DFT results

We ran HSE06 on Ge on Al's site next to Hf on Al's site in wurtzite AlN (P63mc) (charge -1, spin 1/2, about Cs symmetry, nucleus: Al with 4 N at 1.87 to 1.90 Å, 3.01 Å from the atom with the most spin, mean of 2 alike) (remark: the isotropic part lacks core polarization) and found that its ²⁷Al Fermi contact coupling A_iso is 4.68 MHz and its b(²⁷Al) = (A∥ − A_iso)/2 is 1.22 MHz.
We ran r2SCAN on HSE06 geometries on Ga on Al's site next to Si on Al's site in alpha-Al2O3 (R-3c) (charge 0, spin 1/2, about C3 symmetry, nucleus: Al with 6 O at 1.83 to 2.00 Å, 3.77 Å from the atom with the most spin, mean of 3 alike) (remark: this charge is never the stable one; the isotropic part lacks core polarization) and found that its ²⁷Al Fermi contact coupling A_iso is 7.38 MHz and its b(²⁷Al) = (A∥ − A_iso)/2 is 0.33 MHz.